{"formula": "aqueous cleavage of the Si-Si bond of Si(BH3⁻)(SiH3)(OH)-SiH3 (a cluster model of silicon with boron) by OH⁻", "case": "3 further explicit waters, etchant at 1 mol/L, an alternative to the lowest path found, direct path with no adduct", "xc": "r2SCAN-D4/SMD//B3LYP-D4", "remark": "this method missed its lab check; continuum solvation is poor at so high a charge", "Gibbs energy barrier at 25 °C (largest rise from the reactants or any minimum reached first) [kJ/mol]": 75.3}
{"formula": "Si–C bond scission in SiF3-CH3, a molecular model of low-k organosilicate glass, via acidic hydrolysis with H3O⁺ in water", "case": "4 further explicit waters, etchant at 1 mol/L, an alternative to the lowest path found, associative path", "xc": "DLPNO-CCSD(T)/CBS//B3LYP-D4 plus ωB97M-V/SMD solvation", "remark": "this method missed its lab check; probably too high, as the hydronium must stay beside the bond", "Gibbs energy barrier at 25 °C (largest rise from the reactants or any minimum reached first) [kJ/mol]": 189.4}
{"formula": "P-O bond-breaking step in PSG wet etching by water alone (cluster model PO(OH)2-OSi(OH)3)", "case": "3 further explicit waters, in pure water, associative path", "xc": "r2SCAN-D4/SMD//B3LYP-D4", "remark": "this method missed its lab check", "Gibbs energy barrier at 25 °C (largest rise from the reactants or any minimum reached first) [kJ/mol]": 133.3, "log10 of the Eyring rate per bond in s⁻¹ (25 °C, in pure water)": -10.6}
{"formula": "aqueous Si(CH2SiH3)F2-CH2SiH3 + H2O reaction (Si–C cleavage, cluster model of SiC or SiCO)", "case": "3 further explicit waters, in pure water, direct path with no adduct", "xc": "r2SCAN-D4/SMD//B3LYP-D4", "remark": "this method missed its lab check", "Gibbs energy barrier at 25 °C (largest rise from the reactants or any minimum reached first) [kJ/mol]": 152.3, "log10 of the Eyring rate per bond in s⁻¹ (25 °C, in pure water)": -13.9}
{"formula": "aqueous Si(OH)3-CH2SiH3 + H2O reaction (Si–C cleavage, cluster model of SiC or SiCO)", "case": "no further explicit waters, etchant at 1 mol/L, an alternative to the lowest path found, dissociative path", "xc": "r2SCAN-D4/SMD//B3LYP-D4", "remark": "this method missed its lab check", "Gibbs energy barrier at 25 °C (largest rise from the reactants or any minimum reached first) [kJ/mol]": 191.5}
{"formula": "neutral aqueous hydrolysis of the Si–O linkage in a SiF3-OSi(NH2)3 cluster representing silicon oxynitride", "case": "3 further explicit waters, in pure water, an alternative to the lowest path found, associative path", "xc": "PBE0-D3(BJ)/SMD//B3LYP-D4", "remark": "this method missed its lab check", "Gibbs energy barrier at 25 °C (largest rise from the reactants or any minimum reached first) [kJ/mol]": 60.7}
{"formula": "Si–O bond scission in Si(CH3)3-OSiH3, a molecular model of low-k organosilicate glass, via acidic hydrolysis with H3O⁺ in water", "case": "3 further explicit waters, etchant at 1 mol/L, direct path with no adduct", "xc": "r2SCAN-D4/SMD//B3LYP-D4", "remark": "this method missed its lab check; probably too high, as the hydronium must stay beside the bond", "Gibbs energy barrier at 25 °C (largest rise from the reactants or any minimum reached first) [kJ/mol]": 101.2, "log10 of the Eyring rate per bond in s⁻¹ (25 °C, 1 mol/L of etchant)": -4.9}
{"formula": "Si–N scission reaction between F⁻ and a water-solvated silicon nitride cluster (Si(OH)3-NHSiF3)", "case": "3 further explicit waters, etchant at 1 mol/L, associative path", "xc": "ωB97M-V/SMD//B3LYP-D4", "remark": "this method missed its lab check; ωB97M-V's Si-N barriers are far below those from measured etch rates", "Gibbs energy barrier at 25 °C (largest rise from the reactants or any minimum reached first) [kJ/mol]": 67.9, "log10 of the Eyring rate per bond in s⁻¹ (25 °C, 1 mol/L of etchant)": 0.9, "log10 of the second-order Eyring rate constant per bond in L mol⁻¹ s⁻¹ (25 °C, dilute limit)": 0.9}
{"formula": "H3PO4-induced Si–N scission of Si(NHSiH3)(OSiH3)(OH)-NHSiH3 (SiON cluster model) in water", "case": "3 further explicit waters, etchant at 1 mol/L, associative path", "xc": "PBE0-D3(BJ)/SMD//B3LYP-D4", "remark": "this method missed its lab check; ωB97M-V's Si-N barriers are far below those from measured etch rates", "Gibbs energy barrier at 25 °C (largest rise from the reactants or any minimum reached first) [kJ/mol]": 44.9, "log10 of the Eyring rate per bond in s⁻¹ (25 °C, 1 mol/L of etchant)": 4.9}
{"formula": "aqueous Si(OSiH3)3-OH + H2PO4⁻ reaction (Si–O cleavage, SiO2 cluster model)", "case": "3 further explicit waters, etchant at 1 mol/L, associative path", "xc": "ωB97M-V/SMD//B3LYP-D4", "remark": "this method missed its lab check", "Gibbs energy barrier at 25 °C (largest rise from the reactants or any minimum reached first) [kJ/mol]": 52.1, "log10 of the Eyring rate per bond in s⁻¹ (25 °C, 1 mol/L of etchant)": 3.7, "log10 of the second-order Eyring rate constant per bond in L mol⁻¹ s⁻¹ (25 °C, dilute limit)": 3.7}
{"formula": "the aqueous oxidation of the Si-Si bond of SiH2(OH)-SiF3 (a cluster model of silicon) by H2O2", "case": "3 further explicit waters, etchant at 1 mol/L, multistep oxidation", "xc": "LC-ωPBE-D3(BJ)/SMD//B3LYP-D4", "remark": "this method missed its lab check", "Gibbs energy barrier at 25 °C (largest rise from the reactants or any minimum reached first) [kJ/mol]": 67.0, "log10 of the Eyring rate per bond in s⁻¹ (25 °C, 1 mol/L of etchant)": 1.1}
{"formula": "aqueous-phase B–O bond scission by H2O in the B(OH)F–OSi(OH)3 cluster model of borosilicate glass", "case": "3 further explicit waters, in pure water, associative path", "xc": "PBE0-D3(BJ)/SMD//B3LYP-D4", "remark": "this method missed its lab check", "Gibbs energy barrier at 25 °C (largest rise from the reactants or any minimum reached first) [kJ/mol]": 31.4, "log10 of the Eyring rate per bond in s⁻¹ (25 °C, in pure water)": 7.3}
{"formula": "Si-H bond cleavage in SiH(SiH3)2-H (Si cluster model) by aqueous HCl", "case": "3 further explicit waters, etchant at 1 mol/L, its parts already together, direct path with no adduct", "xc": "r2SCAN-D4/SMD//B3LYP-D4", "remark": "this method missed its lab check", "Gibbs energy barrier at 25 °C (largest rise from the reactants or any minimum reached first) [kJ/mol]": 97.8, "log10 of the Eyring rate per bond in s⁻¹ (25 °C, 1 mol/L of preassociated etchant)": -4.3}
{"formula": "reaction in which H2O2 in water oxidizes the germanium–silicon bond of the SiGe model cluster Ge(SiH3)(OH)2-SiH3", "case": "3 further explicit waters, etchant at 1 mol/L, multistep oxidation", "xc": "ωB97M-V/SMD//B3LYP-D4", "remark": "this method missed its lab check; ωB97M-V's barriers for Ge and SiGe are far above those from measured etch rates", "Gibbs energy barrier at 25 °C (largest rise from the reactants or any minimum reached first) [kJ/mol]": 84.9, "log10 of the Eyring rate per bond in s⁻¹ (25 °C, 1 mol/L of etchant)": -2.1, "log10 of the second-order Eyring rate constant per bond in L mol⁻¹ s⁻¹ (25 °C, dilute limit)": -2.1}
{"formula": "aqueous cleavage of the Si-O bond of Si(CH2Cl)(OH)2-OSiH3 (a cluster model of a low-k film or a silane's monolayer) by water (helped by H3PO4)", "case": "3 further explicit waters, etchant at 1 mol/L, an alternative to the lowest path found, associative path", "xc": "ωB97M-V/C-PCM//B3LYP-D4", "remark": "this method missed its lab check", "Gibbs energy barrier at 25 °C (largest rise from the reactants or any minimum reached first) [kJ/mol]": 105.6}
{"formula": "aqueous Si–N hydrolysis (cluster: Si(CH3)2(NH2)-NHSiH3, model for: SiCN, reagent: H2O, assisting species: H3PO4)", "case": "3 further explicit waters, etchant at 1 mol/L, associative path", "xc": "ωB97M-V/SMD//B3LYP-D4", "remark": "this method missed its lab check; ωB97M-V's Si-N barriers are far below those from measured etch rates", "Gibbs energy barrier at 25 °C (largest rise from the reactants or any minimum reached first) [kJ/mol]": 43.9, "log10 of the Eyring rate per bond in s⁻¹ (25 °C, 1 mol/L of etchant)": 5.1, "log10 of the second-order Eyring rate constant per bond in L mol⁻¹ s⁻¹ (25 °C, dilute limit)": 8.1}